Simulation summary

Formula & Symmetry & Case & Functional & Remark & Q (V_Ti mechanism, equilibrium, Ti-rich, from the most stable site) [eV] & N-rich equilibrium activation enthalpy of diffusion via V_Ti, with its most stable site as the zero of energy [eV] \\
\hline
Ti$_2$N & P4$_2$/mnm, No. 136 & scandium impurity atoms dissolved, chemical potentials bounded by the elemental phases or spontaneous vacancy formation, competing compounds not considered & optB86b-vdW on r²SCAN geometries & the same calculation in r2SCAN missed its lab check & 6.13 & 3.96 \\